Simulation summary

Crystal & Method & Remark & Result \\
\hline
coherent epitaxial Re film on Cu(100) & DFT (PBEsol) & the same calculation in r2SCAN+rVV10 missed its lab check on wetting; a stack has a lower form in a 2×2 cell & energy per atom to add monolayer 1 from the unstrained bulk metal (negative if it wets) 1.21 eV; energy per atom to add monolayer 2 from the unstrained bulk metal 0.85 eV; energy per atom to add monolayer 3 from the unstrained bulk metal 0.33 eV; change in surface energy from the first monolayer, against the bulk metal 3.05 J/m²; binding energy per atom of the first monolayer against free atoms (positive if bound) 7.58 eV; energy per atom to bury the first monolayer under the substrate's top layer -0.36 eV \\
epitaxial Os film lattice-matched in plane to single-layer WS2 & r2SCAN+rVV10 & this method missed its lab check on wetting & energy per atom to add monolayer 1 from the unstrained bulk metal (negative if it wets) 4.04 eV; energy per atom to add monolayer 2 from the unstrained bulk metal 0.73 eV; energy per atom to add monolayer 3 from the unstrained bulk metal 0.93 eV; change in surface energy from the first monolayer, against the bulk metal 7.44 J/m²; binding energy per atom of the first monolayer against free atoms (positive if bound) 4.52 eV \\
coherent epitaxial Fe film on Mo(100) & rev-vdW-DF2 & the same calculation in r2SCAN+rVV10 missed its lab check on wetting & energy per atom to add monolayer 1 from the unstrained bulk metal (negative if it wets) -0.17 eV; energy per atom to add monolayer 2 from the unstrained bulk metal 0.08 eV; energy per atom to add monolayer 3 from the unstrained bulk metal 0.13 eV; change in surface energy from the first monolayer, against the bulk metal -0.27 J/m²; binding energy per atom of the first monolayer against free atoms (positive if bound) 5.20 eV; energy per atom to bury the first monolayer under the substrate's top layer 0.49 eV \\
osmium film strained to the in-plane lattice constant of bare, tantalum-terminated θ-TaN(0001) & DFT (PBEsol) & the same calculation in r2SCAN+rVV10 missed its lab check on wetting & energy per atom to add monolayer 1 from the unstrained bulk metal (negative if it wets) 0.02 eV; energy per atom to add monolayer 2 from the unstrained bulk metal 0.63 eV; energy per atom to add monolayer 3 from the unstrained bulk metal 0.26 eV; change in surface energy from the first monolayer, against the bulk metal 0.04 J/m²; binding energy per atom of the first monolayer against free atoms (positive if bound) 9.44 eV \\